According to r²SCAN, an O atom (bonded to 1 In and 2 Ga; 3.62 Å from the defect) at interstitial H (charge +1; as a hydroxyl; nearest metals In at 2.4 Å, Ga at 2.4 Å, Ga at 2.5 Å, In at 2.6 Å and In at 3.8 Å) in amorphous indium gallium oxide with an atomic In:Ga ratio of 1:1 (remark: not checked against measurements; a learned potential made the glass; without the cell's charged background, about 0.2 eV higher per unit of positive charge; with the core hole its sign may differ) has an initial-state O 1s binding-energy shift (relative to its element's mean in the defect-free film) of 0.00 eV and an initial-state O 1s binding-energy shift (relative to the same atom without the defect) of -0.01 eV.
According to r²SCAN, an O atom (bonded to 3 Ga; 3.38 Å from the defect) at an O vacancy (charge +2; the missing O was bonded to 1 In and 2 Ga; nearest metals Ga at 2.0 Å, Ga at 2.3 Å, In at 2.5 Å, Ga at 2.9 Å and Ga at 3.1 Å) in amorphous indium gallium oxide with an atomic In:Ga ratio of 1:2 (remark: not checked against measurements; a learned potential made the glass; without the cell's charged background, about 0.2 eV higher per unit of positive charge; with the core hole its sign may differ) has an initial-state O 1s binding-energy shift (relative to its element's mean in the defect-free film) of 0.56 eV and an initial-state O 1s binding-energy shift (relative to the same atom without the defect) of 0.15 eV.
At the r²SCAN level, an O atom (bonded to 1 In, 1 Ga and 1 Zn; 3.67 Å from the defect) at an O vacancy holding one H (charge -1; as H on metal; the missing O was bonded to 2 In and 1 Ga; nearest metals In at 1.8 Å, In at 1.8 Å, Ga at 2.1 Å, In at 3.1 Å and Ga at 3.2 Å) in amorphous In-Ga-Zn-O (In:Ga:Zn = 4:2:3) (remark: not checked against measurements; a learned potential made the glass; it may ionize in a larger cell; metals trap two of the electrons, and in HSE06 such forms are almost never as stable as charge +1; without the cell's charged background, about 0.2 eV higher per unit of positive charge; with the core hole its sign may differ) shows an initial-state O 1s binding-energy shift (relative to its element's mean in the defect-free film) of -0.46 eV and an initial-state O 1s binding-energy shift (relative to the same atom without the defect) of -0.16 eV.
At the r²SCAN level, an O atom (bonded to 3 Ga; 2.72 Å from the defect) at an O vacancy (charge 0; the missing O was bonded to 3 Ga; nearest metals Ga at 1.5 Å, Ga at 1.7 Å, Ga at 2.9 Å, Ga at 3.0 Å and Zn at 3.5 Å) in amorphous gallium zinc oxide with an atomic Ga:Zn ratio of 5:1 (remark: not checked against measurements; a learned potential made the glass; with the core hole its sign may differ) shows an initial-state O 1s binding-energy shift (relative to its element's mean in the defect-free film) of 0.59 eV and an initial-state O 1s binding-energy shift (relative to the same atom without the defect) of 0.27 eV.
According to r²SCAN, an O atom (bonded to 1 In and 3 Zn; 3.86 Å from the defect) at interstitial H (charge +1; as a hydroxyl; nearest metals Zn at 2.3 Å, Zn at 2.4 Å, Zn at 2.5 Å, Ga at 2.8 Å and Zn at 2.8 Å) in amorphous In-Ga-Zn-O (In:Ga:Zn = 1:3:6) (remark: not checked against measurements; a learned potential made the glass; without the cell's charged background, about 0.2 eV higher per unit of positive charge; with the core hole its sign may differ) has an initial-state O 1s binding-energy shift (relative to its element's mean in the defect-free film) of 0.01 eV and an initial-state O 1s binding-energy shift (relative to the same atom without the defect) of 0.34 eV.
At the r²SCAN level, an O atom (bonded to 1 In and 2 Ga; 2.80 Å from the defect) at an O vacancy holding one H (charge +1; as H on metal; the missing O was bonded to 2 Ga and 1 Zn; nearest metals Ga at 1.7 Å, Zn at 2.2 Å, Ga at 2.2 Å, Zn at 2.8 Å and Ga at 3.2 Å) in amorphous In-Ga-Zn oxide (In:Ga:Zn = 2:3:1) (remark: not checked against measurements; a learned potential made the glass; includes a lasting rearrangement of the glass; without the cell's charged background, about 0.2 eV higher per unit of positive charge; with the core hole its sign may differ) shows an initial-state O 1s binding-energy shift (relative to its element's mean in the defect-free film) of 0.43 eV and an initial-state O 1s binding-energy shift (relative to the same atom without the defect) of 0.37 eV.
At the r²SCAN level, an O atom (bonded to 2 Ga and 1 Zn; to 2 Ga and 2 Zn without the defect; 2.38 Å from the defect) at interstitial H (charge +1; as a hydroxyl; nearest metals Zn at 2.3 Å, Ga at 2.3 Å, Zn at 2.4 Å, Ga at 2.6 Å and Ga at 2.6 Å) in amorphous gallium zinc oxide with an atomic Ga:Zn ratio of 1:1 (remark: not checked against measurements; a learned potential made the glass; without the cell's charged background, about 0.2 eV higher per unit of positive charge; with the core hole its sign may differ) shows an initial-state O 1s binding-energy shift (relative to its element's mean in the defect-free film) of -0.67 eV and an initial-state O 1s binding-energy shift (relative to the same atom without the defect) of -0.32 eV.
At the r²SCAN level, an O atom (bonded to 4 In; 3.46 Å from the defect) at interstitial H (charge +1; as a hydroxyl; nearest metals In at 2.7 Å, Zn at 2.7 Å, Zn at 2.8 Å, In at 2.8 Å and In at 2.9 Å) in amorphous In-Ga-Zn-O (In:Ga:Zn = 4:1:1) (remark: not checked against measurements; a learned potential made the glass; without the cell's charged background, about 0.2 eV higher per unit of positive charge; with the core hole its sign may differ) shows an initial-state O 1s binding-energy shift (relative to its element's mean in the defect-free film) of -0.08 eV and an initial-state O 1s binding-energy shift (relative to the same atom without the defect) of 0.30 eV.
According to r²SCAN, an O atom (bonded to 1 In and 2 Zn; to 2 In and 2 Zn without the defect; 2.96 Å from the defect) at an O vacancy holding two H (charge 0; as two H on metals; the missing O was bonded to 4 In; nearest metals In at 2.1 Å, In at 2.3 Å, In at 2.4 Å, In at 2.8 Å and Zn at 3.7 Å) in amorphous indium zinc oxide with an atomic In:Zn ratio of 2:1 (remark: not checked against measurements; a learned potential made the glass; with the core hole its sign may differ) has an initial-state O 1s binding-energy shift (relative to its element's mean in the defect-free film) of -0.08 eV and an initial-state O 1s binding-energy shift (relative to the same atom without the defect) of -0.31 eV.
At the r²SCAN level, an O atom (bonded to 2 In and 1 Ga; 3.54 Å from the defect) at interstitial H (charge +1; as a hydroxyl; nearest metals In at 2.7 Å, In at 2.8 Å, In at 3.0 Å, Ga at 3.2 Å and Ga at 3.3 Å) in low-density a-InGaZnO4 (ρ = 5.53 g/cm³) (remark: not checked against measurements; a learned potential made the glass; includes a lasting rearrangement of the glass; without the cell's charged background, about 0.2 eV higher per unit of positive charge; with the core hole its sign may differ) shows an initial-state O 1s binding-energy shift (relative to its element's mean in the defect-free film) of -0.10 eV and an initial-state O 1s binding-energy shift (relative to the same atom without the defect) of -0.41 eV.
At the r²SCAN level, an O atom (neighbours Ga at 1.82 Å (which has 4 O), Zn at 1.97 Å (4 O), Zn at 2.04 Å (4 O), Zn at 2.07 Å (4 O)) in amorphous gallium zinc oxide with an atomic Ga:Zn ratio of 1:5 (no defects, quench #5) (remark: not checked against measurements; a learned potential made the glass) shows an initial-state O 1s binding-energy shift (relative to its element's mean in the defect-free film) of 0.32 eV.
At the r²SCAN level, an O atom (bonded to 3 In; 3.94 Å from the defect) at an O vacancy (charge +2; the missing O was bonded to 2 In and 1 Ga; nearest metals Ga at 2.3 Å, In at 2.5 Å, In at 2.5 Å, Ga at 2.6 Å and In at 2.9 Å) in amorphous indium gallium oxide with an atomic In:Ga ratio of 3:1 (remark: not checked against measurements; a learned potential made the glass; without the cell's charged background, about 0.2 eV higher per unit of positive charge; with the core hole its sign may differ) shows an initial-state O 1s binding-energy shift (relative to its element's mean in the defect-free film) of -0.10 eV and an initial-state O 1s binding-energy shift (relative to the same atom without the defect) of 0.01 eV.
According to r²SCAN, an O atom (bonded to 1 In, 1 Ga and 2 Zn; 3.01 Å from the defect) at an O vacancy with one H 4.8 Å away (charge -1; as H on metal; the missing O was bonded to 1 In and 2 Zn; the metals nearest to the vacant site are In at 1.4 Å, Zn at 2.0 Å, Zn at 2.5 Å, Zn at 3.1 Å and Zn at 3.3 Å) in amorphous In-Ga-Zn-O (In:Ga:Zn = 1:1:2) (remark: not checked against measurements; a learned potential made the glass; metals trap two of the electrons, and in HSE06 such forms are almost never as stable as charge +1; without the cell's charged background, about 0.2 eV higher per unit of positive charge; with the core hole its sign may differ) has an initial-state O 1s binding-energy shift (relative to its element's mean in the defect-free film) of 0.46 eV and an initial-state O 1s binding-energy shift (relative to the same atom without the defect) of 0.21 eV.
At the r²SCAN level, an O atom (bonded to 4 In; 3.85 Å from the defect) at an O vacancy holding one H (charge +1; as H on metal; the missing O was bonded to 3 In and 1 Zn; nearest metals In at 2.0 Å, Zn at 2.3 Å, In at 2.4 Å, In at 2.5 Å and Zn at 2.8 Å) in amorphous In-Ga-Zn-O (In:Ga:Zn = 2:1:3) (remark: not checked against measurements; a learned potential made the glass; without the cell's charged background, about 0.2 eV higher per unit of positive charge; with the core hole its sign may differ) shows an initial-state O 1s binding-energy shift (relative to its element's mean in the defect-free film) of 0.07 eV and an initial-state O 1s binding-energy shift (relative to the same atom without the defect) of 0.01 eV.
According to r²SCAN, an O atom (bonded to 1 In and 3 Zn; 3.33 Å from the defect) at an O vacancy holding two H (charge 0; as two H on metals; the missing O was bonded to 4 Zn; nearest metals Zn at 1.9 Å, Zn at 1.9 Å, Zn at 2.3 Å, Zn at 2.4 Å and Zn at 3.1 Å) in amorphous indium zinc oxide with an atomic In:Zn ratio of 1:5 (remark: not checked against measurements; a learned potential made the glass; with the core hole its sign may differ) has an initial-state O 1s binding-energy shift (relative to its element's mean in the defect-free film) of -0.09 eV and an initial-state O 1s binding-energy shift (relative to the same atom without the defect) of 0.22 eV.
At the r²SCAN level, an O atom (bonded to 1 In, 2 Ga and 1 Zn; to 1 In, 1 Ga and 2 Zn without the defect; 2.05 Å from the defect) at an O vacancy (charge +2; the missing O was bonded to 2 In, 1 Ga and 1 Zn; nearest metals Ga at 2.1 Å, Zn at 2.4 Å, In at 2.4 Å, In at 2.7 Å and Ga at 3.0 Å) in amorphous In-Ga-Zn oxide (In:Ga:Zn = 2:1:2) (remark: not checked against measurements; a learned potential made the glass; includes a lasting rearrangement of the glass; without the cell's charged background, about 0.2 eV higher per unit of positive charge; with the core hole its sign may differ) shows an initial-state O 1s binding-energy shift (relative to its element's mean in the defect-free film) of 0.49 eV and an initial-state O 1s binding-energy shift (relative to the same atom without the defect) of 0.47 eV.
At the r²SCAN level, an O atom (bonded to 2 In and 1 Zn; 2.90 Å from the defect) at an O vacancy holding one H (charge +1; as H on metal; the missing O was bonded to 4 Zn; nearest metals Zn at 1.9 Å, Zn at 2.0 Å, Zn at 2.1 Å, Zn at 2.7 Å and Zn at 3.4 Å) in amorphous indium zinc oxide with an atomic In:Zn ratio of 1:3 (remark: not checked against measurements; a learned potential made the glass; without the cell's charged background, about 0.2 eV higher per unit of positive charge; with the core hole its sign may differ) shows an initial-state O 1s binding-energy shift (relative to its element's mean in the defect-free film) of -0.17 eV and an initial-state O 1s binding-energy shift (relative to the same atom without the defect) of 0.05 eV.
At the r²SCAN level, an O atom (bonded to 2 Ga and 2 Zn; 3.65 Å from the defect) at an O vacancy with one H 3.0 Å away (charge -1; as H on metal; the missing O was bonded to 1 In and 2 Zn; the metals nearest to the vacant site are In at 1.5 Å, Zn at 1.7 Å, Zn at 2.6 Å, Ga at 3.1 Å and Zn at 3.1 Å) in amorphous In-Ga-Zn-O (In:Ga:Zn = 1:1:4) (remark: not checked against measurements; a learned potential made the glass; metals trap two of the electrons, and in HSE06 such forms are almost never as stable as charge +1; without the cell's charged background, about 0.2 eV higher per unit of positive charge; with the core hole its sign may differ) shows an initial-state O 1s binding-energy shift (relative to its element's mean in the defect-free film) of 0.59 eV and an initial-state O 1s binding-energy shift (relative to the same atom without the defect) of -0.11 eV.
According to r²SCAN, an O atom (bonded to 1 In, 1 Ga and 1 Zn; to 2 In, 1 Ga and 1 Zn without the defect; 2.88 Å from the defect) at an O vacancy holding two H (charge 0; as two H on metals; the missing O was bonded to 2 Ga and 1 Zn; nearest metals Ga at 1.6 Å, Ga at 2.1 Å, Zn at 2.1 Å, Ga at 3.2 Å and In at 3.5 Å) in amorphous In-Ga-Zn-O (In:Ga:Zn = 10:1:1) (remark: not checked against measurements; a learned potential made the glass; includes a lasting rearrangement of the glass; with the core hole its sign may differ) has an initial-state O 1s binding-energy shift (relative to its element's mean in the defect-free film) of -0.59 eV and an initial-state O 1s binding-energy shift (relative to the same atom without the defect) of -0.52 eV.
At the r²SCAN level, an O atom (bonded to 3 Ga and 1 Zn; 2.92 Å from the defect) at an O vacancy (charge 0; the missing O was bonded to 1 Ga and 3 Zn; nearest metals Zn at 1.2 Å, Ga at 1.4 Å, Zn at 3.0 Å, Zn at 3.2 Å and Ga at 3.2 Å) in amorphous In-Ga-Zn-O (In:Ga:Zn = 1:3:2) (remark: not checked against measurements; a learned potential made the glass; includes a lasting rearrangement of the glass; with the core hole its sign may differ) shows an initial-state O 1s binding-energy shift (relative to its element's mean in the defect-free film) of 0.15 eV and an initial-state O 1s binding-energy shift (relative to the same atom without the defect) of -0.12 eV.
According to r²SCAN, an O atom (bonded to 3 Ga; 2.66 Å from the defect) at interstitial H (charge -1; as H on metal; nearest metals In at 1.8 Å, Ga at 2.2 Å, Ga at 2.5 Å, Ga at 2.7 Å and In at 2.8 Å) in amorphous In-Ga-Zn-O (In:Ga:Zn = 1:4:1) (remark: not checked against measurements; a learned potential made the glass; usually not the lowest form at this charge; includes a lasting rearrangement of the glass; without the cell's charged background, about 0.2 eV higher per unit of positive charge; with the core hole its sign may differ) has an initial-state O 1s binding-energy shift (relative to its element's mean in the defect-free film) of 0.41 eV and an initial-state O 1s binding-energy shift (relative to the same atom without the defect) of 0.07 eV.
According to r²SCAN, an O atom (bonded to 1 In and 2 Ga; 2.50 Å from the defect) at interstitial H (charge -1; as H on metal; nearest metals Ga at 1.7 Å, In at 2.2 Å, In at 2.8 Å, Ga at 2.9 Å and Ga at 3.1 Å) in amorphous indium gallium oxide with an atomic In:Ga ratio of 2:1 (remark: not checked against measurements; a learned potential made the glass; the structure isn't a minimum in HSE06; usually not the lowest form at this charge; without the cell's charged background, about 0.2 eV higher per unit of positive charge; with the core hole its sign may differ) has an initial-state O 1s binding-energy shift (relative to its element's mean in the defect-free film) of 0.05 eV and an initial-state O 1s binding-energy shift (relative to the same atom without the defect) of -0.09 eV.
According to r²SCAN, an O atom (bonded to 1 In, 1 Ga and 1 Zn; 2.73 Å from the defect) at an O vacancy (charge +2; the missing O was bonded to 2 In and 2 Zn; nearest metals Zn at 2.1 Å, In at 2.2 Å, In at 2.4 Å, Zn at 3.1 Å and In at 3.8 Å) in amorphous In-Ga-Zn-O (In:Ga:Zn = 3:1:1) (remark: not checked against measurements; a learned potential made the glass; without the cell's charged background, about 0.2 eV higher per unit of positive charge; with the core hole its sign may differ) has an initial-state O 1s binding-energy shift (relative to its element's mean in the defect-free film) of 0.12 eV and an initial-state O 1s binding-energy shift (relative to the same atom without the defect) of 0.12 eV.
According to r²SCAN, an O atom (bonded to 1 In and 2 Ga; 2.84 Å from the defect) at interstitial H (charge -1; as H on metal; nearest metals Ga at 1.6 Å, Zn at 2.2 Å, Zn at 2.6 Å, Ga at 3.1 Å and Ga at 3.2 Å) in amorphous In-Ga-Zn-O (In:Ga:Zn = 1:2:1) (remark: not checked against measurements; a learned potential made the glass; usually not the lowest form at this charge; includes a lasting rearrangement of the glass; without the cell's charged background, about 0.2 eV higher per unit of positive charge; with the core hole its sign may differ) has an initial-state O 1s binding-energy shift (relative to its element's mean in the defect-free film) of 0.05 eV and an initial-state O 1s binding-energy shift (relative to the same atom without the defect) of 0.27 eV.
According to r²SCAN, an O atom (bonded to 2 In and 1 Ga; to 2 In and 2 Ga without the defect; 3.08 Å from the defect) at an O vacancy holding one H (charge -1; as H on metal; the missing O was bonded to 1 In, 2 Ga and 1 Zn; nearest metals Ga at 1.8 Å, In at 1.9 Å, Ga at 2.3 Å, Zn at 2.3 Å and Ga at 3.5 Å) in amorphous In-Ga-Zn oxide (In:Ga:Zn = 3:2:1) (remark: not checked against measurements; a learned potential made the glass; metals trap two of the electrons, and in HSE06 such forms are almost never as stable as charge +1; without the cell's charged background, about 0.2 eV higher per unit of positive charge; with the core hole its sign may differ) has an initial-state O 1s binding-energy shift (relative to its element's mean in the defect-free film) of -0.22 eV and an initial-state O 1s binding-energy shift (relative to the same atom without the defect) of -0.02 eV.
At the r²SCAN level, an O atom (bonded to 3 In; 3.38 Å from the defect) at interstitial H (charge +1; as a hydroxyl; nearest metals In at 2.6 Å, In at 2.7 Å, In at 2.8 Å, In at 2.9 Å and In at 2.9 Å) in In2O3 with an amorphous structure (remark: not checked against measurements; a learned potential made the glass; without the cell's charged background, about 0.2 eV higher per unit of positive charge; with the core hole its sign may differ) shows an initial-state O 1s binding-energy shift (relative to its element's mean in the defect-free film) of -0.40 eV and an initial-state O 1s binding-energy shift (relative to the same atom without the defect) of 0.13 eV.
At the r²SCAN level, an O atom (bonded to 2 Ga and 1 Zn; 3.56 Å from the defect) at interstitial H (charge -1; as a hydroxyl; nearest metals Ga at 2.4 Å, Zn at 2.5 Å, Zn at 3.1 Å, Ga at 3.1 Å and Zn at 3.2 Å) in amorphous gallium zinc oxide with an atomic Ga:Zn ratio of 2:1 (remark: not checked against measurements; a learned potential made the glass; it may ionize in a larger cell; metals trap two of the electrons; without the cell's charged background, about 0.2 eV higher per unit of positive charge; with the core hole its sign may differ) shows an initial-state O 1s binding-energy shift (relative to its element's mean in the defect-free film) of -0.22 eV and an initial-state O 1s binding-energy shift (relative to the same atom without the defect) of -0.07 eV.
According to r²SCAN, an O atom (bonded to 1 In and 2 Zn; 1.98 Å from the defect) at interstitial H (charge -1; as a hydroxyl; nearest metals Zn at 2.5 Å, In at 2.6 Å, In at 2.8 Å, Zn at 2.8 Å and In at 3.5 Å) in amorphous In-Zn oxide (In:Zn = 1:1) (remark: not checked against measurements; a learned potential made the glass; it may ionize in a larger cell; metals trap two of the electrons, and in HSE06 such forms are almost never as stable as charge +1; includes a lasting rearrangement of the glass; without the cell's charged background, about 0.2 eV higher per unit of positive charge; with the core hole its sign may differ) has an initial-state O 1s binding-energy shift (relative to its element's mean in the defect-free film) of -0.09 eV and an initial-state O 1s binding-energy shift (relative to the same atom without the defect) of 0.56 eV.
According to r²SCAN, an O atom (bonded to 3 Ga; 3.73 Å from the defect) at interstitial H (charge -1; as a hydroxyl; nearest metals Ga at 2.4 Å, Ga at 2.5 Å, Ga at 2.5 Å, Ga at 2.7 Å and Ga at 2.8 Å) in amorphous indium gallium oxide with an atomic In:Ga ratio of 1:5 (remark: not checked against measurements; a learned potential made the glass; metals trap two of the electrons, and in HSE06 such forms are almost never as stable as charge +1; without the cell's charged background, about 0.2 eV higher per unit of positive charge; with the core hole its sign may differ) has an initial-state O 1s binding-energy shift (relative to its element's mean in the defect-free film) of 0.60 eV and an initial-state O 1s binding-energy shift (relative to the same atom without the defect) of -0.14 eV.
According to r²SCAN, an O atom (bonded to 2 In and 2 Zn; 2.23 Å from the defect) at an O vacancy (charge +2; the missing O was bonded to 5 Zn; nearest metals Zn at 2.0 Å, Zn at 2.1 Å, Zn at 2.1 Å, Zn at 2.5 Å and Zn at 2.5 Å) in amorphous indium zinc oxide with an atomic In:Zn ratio of 1:2 (remark: not checked against measurements; a learned potential made the glass; includes a lasting rearrangement of the glass; without the cell's charged background, about 0.2 eV higher per unit of positive charge; with the core hole its sign may differ) has an initial-state O 1s binding-energy shift (relative to its element's mean in the defect-free film) of 0.14 eV and an initial-state O 1s binding-energy shift (relative to the same atom without the defect) of 0.26 eV.
At the r²SCAN level, an O atom (bonded to 3 In and 1 Zn; 3.99 Å from the defect) at an O vacancy (charge 0; the missing O was bonded to 3 In; nearest metals In at 1.8 Å, In at 1.9 Å, In at 2.2 Å, Zn at 3.4 Å and Zn at 3.5 Å) in amorphous indium zinc oxide with an atomic In:Zn ratio of 5:1 (remark: not checked against measurements; a learned potential made the glass; it may ionize in a larger cell; includes a lasting rearrangement of the glass; with the core hole its sign may differ) shows an initial-state O 1s binding-energy shift (relative to its element's mean in the defect-free film) of -0.24 eV and an initial-state O 1s binding-energy shift (relative to the same atom without the defect) of 0.03 eV.
At the r²SCAN level, an O atom (bonded to 1 Ga and 2 Zn; 3.03 Å from the defect) at interstitial H (charge -1; as H on metal; nearest metals Zn at 1.7 Å, Ga at 1.7 Å, Zn at 2.7 Å, Zn at 3.0 Å and Zn at 3.1 Å) in amorphous gallium zinc oxide with an atomic Ga:Zn ratio of 1:2 (remark: not checked against measurements; a learned potential made the glass; usually not the lowest form at this charge; without the cell's charged background, about 0.2 eV higher per unit of positive charge; with the core hole its sign may differ) shows an initial-state O 1s binding-energy shift (relative to its element's mean in the defect-free film) of -0.38 eV and an initial-state O 1s binding-energy shift (relative to the same atom without the defect) of -0.06 eV.